{"formula": "Ti3P-type Nb3Si", "sg": "P42/n", "case": "F interstitial", "xc": "r²SCAN", "single-atom fluorine binding energy in the host [eV]": 1.57, "lattice volume expansion due to a single fluorine interstitial [Å3]": 10.6, "change in total magnetic moment of the cell on adding one F atom [μ_B]": 0.00}
{"formula": "TiNiP", "sg": "Pnma", "case": "interstitial F", "xc": "r²SCAN", "single-atom fluorine binding energy in the host [eV]": -0.08, "lattice volume expansion due to a single fluorine interstitial [Å3]": 12.3, "change in total magnetic moment of the cell on adding one F atom [μ_B]": 0.00}
{"formula": "Zr7O8N4", "sg": "P1", "case": "F interstitial", "xc": "r²SCAN", "single-atom fluorine binding energy in the host [eV]": 1.95, "lattice volume expansion due to a single fluorine interstitial [Å3]": 4.4, "change in total magnetic moment of the cell on adding one F atom [μ_B]": 1}
{"formula": "Ti5Ge4", "sg": "Pnma", "case": "interstitial F", "xc": "r²SCAN", "single-atom fluorine binding energy in the host [eV]": 2.11, "lattice volume expansion due to a single fluorine interstitial [Å3]": 9.3, "change in total magnetic moment of the cell on adding one F atom [μ_B]": 0.00}
{"formula": "Hf3GeN", "sg": "Cmcm", "case": "F interstitial", "xc": "r²SCAN", "single-atom fluorine binding energy in the host [eV]": 2.96, "lattice volume expansion due to a single fluorine interstitial [Å3]": 7.5, "change in total magnetic moment of the cell on adding one F atom [μ_B]": 0.00}
{"formula": "Cd2ZnTe2Se", "sg": "Cmc21", "case": "F interstitial", "xc": "r2SCAN+rVV10", "remark": "may include the filling of a band", "single-atom fluorine binding energy in the host [eV]": 1.98}
{"formula": "Zr4InN2", "sg": "Cmcm", "case": "interstitial F", "xc": "r²SCAN", "single-atom fluorine binding energy in the host [eV]": 3.03, "lattice volume expansion due to a single fluorine interstitial [Å3]": 7.3, "change in total magnetic moment of the cell on adding one F atom [μ_B]": 0.00}
{"formula": "Zr5RuSb2", "sg": "Pbcn", "case": "F interstitial", "xc": "PBEsol", "single-atom fluorine binding energy in the host [eV]": 3.75, "lattice volume expansion due to a single fluorine interstitial [Å3]": 10.2, "change in total magnetic moment of the cell on adding one F atom [μ_B]": 0.00}
{"formula": "Hf3GaC", "sg": "Cmcm", "case": "F interstitial", "xc": "r²SCAN", "single-atom fluorine binding energy in the host [eV]": 3.41, "lattice volume expansion due to a single fluorine interstitial [Å3]": 6.7, "change in total magnetic moment of the cell on adding one F atom [μ_B]": 0.00}
{"formula": "LaNi2ZnAl4", "sg": "Immm", "case": "F interstitial", "xc": "r²SCAN", "single-atom fluorine binding energy in the host [eV]": 3.82, "lattice volume expansion due to a single fluorine interstitial [Å3]": 10.9, "change in total magnetic moment of the cell on adding one F atom [μ_B]": 0.00}
{"formula": "ordered Cd0.5Zn0.5Te", "sg": "I-42d", "case": "F interstitial", "xc": "r2SCAN+rVV10", "remark": "may include the filling of a band", "single-atom fluorine binding energy in the host [eV]": 1.99}
{"formula": "Dy2FeN3", "sg": "Immm", "case": "F interstitial", "xc": "PBEsol", "remark": "with one N atom pushed out of its site, may include the filling of a band", "single-atom fluorine binding energy in the host [eV]": 1.43}
{"formula": "TaTe4", "sg": "P4/mcc", "case": "interstitial F", "xc": "r2SCAN+rVV10", "single-atom fluorine binding energy in the host [eV]": 2.76, "lattice volume expansion due to a single fluorine interstitial [Å3]": 3.6, "change in total magnetic moment of the cell on adding one F atom [μ_B]": 0.00}
{"formula": "IrSi64", "sg": "R-3m", "case": "F interstitial", "xc": "r²SCAN", "single-atom fluorine binding energy in the host [eV]": 2.97, "lattice volume expansion due to a single fluorine interstitial [Å3]": 9.3, "change in total magnetic moment of the cell on adding one F atom [μ_B]": 0.00}
{"formula": "ZrTi4N", "sg": "C2/c", "case": "F interstitial", "xc": "r²SCAN", "single-atom fluorine binding energy in the host [eV]": 3.97, "lattice volume expansion due to a single fluorine interstitial [Å3]": 4.1, "change in total magnetic moment of the cell on adding one F atom [μ_B]": 0.00}
{"formula": "HfNbC", "sg": "Pmn21", "case": "F interstitial", "xc": "r²SCAN", "single-atom fluorine binding energy in the host [eV]": 2.82, "lattice volume expansion due to a single fluorine interstitial [Å3]": 2.4, "change in total magnetic moment of the cell on adding one F atom [μ_B]": 0.00}